First-principles data

At the HSE06 on r2SCAN geometries level, an In atom (bonded to 5 O; to 6 O without the defect; 3.87 Å from the defect) at an O vacancy (charge +2; the missing O was bonded to 2 In and 2 Zn; nearest metals In at 2.1 Å, Zn at 2.4 Å, In at 2.5 Å, Zn at 2.7 Å and Zn at 2.9 Å) in amorphous In-Ga-Zn oxide (In:Ga:Zn = 5:1:3) (remark: such values missed their lab check, which had only other elements; a learned potential made the glass; includes a lasting rearrangement of the glass) shows a ¹¹⁵In quadrupolar coupling constant C_Q of 204 MHz.
According to r2SCAN, an In atom (bonded to 6 O; 3.56 Å from the defect) at interstitial H (charge +1; as a hydroxyl; nearest metals Zn at 2.4 Å, In at 2.5 Å, Zn at 2.7 Å, In at 2.7 Å and Ga at 3.0 Å) in amorphous In-Ga-Zn oxide (In:Ga:Zn = 2:1:3) (remark: such values missed their lab check, which had only other elements; a learned potential made the glass; includes a lasting rearrangement of the glass) has a ¹¹⁵In quadrupolar coupling constant C_Q of 288 MHz and a quadrupolar asymmetry parameter ηQ of 0.81.
At the LAK on r2SCAN geometries level, an In atom (bonded to 5 O; 3.91 Å from the defect) at an O vacancy (charge +2; the missing O was bonded to 1 In and 2 Ga; nearest metals Ga at 1.8 Å, In at 2.1 Å, Ga at 2.6 Å, Ga at 3.2 Å and In at 3.3 Å) in a-In-Ga-O (cation ratio In:Ga = 1:2) (remark: such values missed their lab check, which had only other elements; a learned potential made the glass; includes a lasting rearrangement of the glass) shows a ¹¹⁵In quadrupolar coupling constant C_Q of -149 MHz.
At the LAK on r2SCAN geometries level, an In atom (bonded to 4 O; 3.79 Å from the defect) at an O vacancy (charge 0; the missing O was bonded to 3 In and 1 Zn; nearest metals In at 1.6 Å, In at 2.1 Å, In at 2.4 Å, Zn at 2.7 Å and In at 3.7 Å) in a-In-Zn-O (cation ratio In:Zn = 2:1) (remark: such values missed their lab check, which had only other elements; a learned potential made the glass; it may ionize in a larger cell; the sign means little, as η is near 1) shows a ¹¹⁵In quadrupolar coupling constant C_Q of -250 MHz.
According to r2SCAN, an In atom (bonded to 6 O; 2.77 Å from the defect) at interstitial H (charge +1; as a hydroxyl; nearest metals In at 2.5 Å, In at 2.6 Å, In at 2.8 Å, Ga at 2.8 Å and In at 3.1 Å) in a-In-Ga-O (cation ratio In:Ga = 2:1) (remark: such values missed their lab check, which had only other elements; a learned potential made the glass) has a ¹¹⁵In quadrupolar coupling constant C_Q of 35 MHz and a quadrupolar asymmetry parameter ηQ of 0.56.
According to LAK on r2SCAN geometries, an In atom (bonded to 6 O; 2.93 Å from the defect) at interstitial H (charge -1; as a hydroxyl; nearest metals Zn at 2.7 Å, Ga at 2.7 Å, Ga at 2.9 Å, In at 2.9 Å and Ga at 3.2 Å) in amorphous In-Ga-Zn oxide (In:Ga:Zn = 1:3:2) (remark: such values missed their lab check, which had only other elements; a learned potential made the glass; metals trap two of the electrons, and in HSE06 such forms are almost never as stable as charge +1) has a ¹¹⁵In quadrupolar coupling constant C_Q of 263 MHz.
According to LAK on r2SCAN geometries, an In atom (bonded to 6 O at 2.13 to 2.33 Å) in a-In-Zn-O (cation ratio In:Zn = 5:1) (non-defective cell, melt-quench realization 4) (remark: such values missed their lab check, which had only other elements; a learned potential made the glass) has a ¹¹⁵In quadrupolar coupling constant C_Q of 135 MHz.
At the LAK on r2SCAN geometries level, an In atom (bonded to 6 O; 3.83 Å from the defect) at an O vacancy with one H 3.4 Å away (charge -1; as H on metal; the missing O was bonded to 1 In, 1 Ga and 2 Zn; the metals nearest to the vacant site are In at 1.4 Å, In at 2.1 Å, In at 2.1 Å, Zn at 3.0 Å and Ga at 3.4 Å) in amorphous oxide with a metal composition of In:Ga:Zn = 4:2:3 (remark: such values missed their lab check, which had only other elements; a learned potential made the glass; metals trap two of the electrons, and in HSE06 such forms are almost never as stable as charge +1) shows a ¹¹⁵In quadrupolar coupling constant C_Q of -271 MHz.